Calculated properties

## TaTi$_3$Si$_4$ (Pmmm), neutral Si monovacancy (site 1 of 2), 32-atom cell, from the pure elements
DFT-PBE results
formation energy: 1.99 eV

## W4Se7Te (Pm), neutral Te-on-Se antisite (site 7 of 7), 24-atom cell, from the pure elements
MACE-MPA-0+D3(BJ) (machine-learned potential) results
formation energy: 0.83 eV